{"formula": "Si hopping along O-Si⁴⁺-O at a Si(001)/SiO2 interface, model A (around 8: Si-O-Si 134° and 125°) at +0.7% strain", "xc": "HSE06 (VASP, on relaxed structures, cutoff ev: 600, fock grid: Normal, force limit: 0.015)", "energy barrier for the hop [eV]": 0.63}
{"formula": "H hopping along Si¹⁺-Si²⁺-O at a Si(110)/SiO2 interface, model H (entry 51: Si-Si 2.36 Å, Si-O-Si 144°)", "xc": "HSE06", "energy barrier for the hop [eV]": 1.21}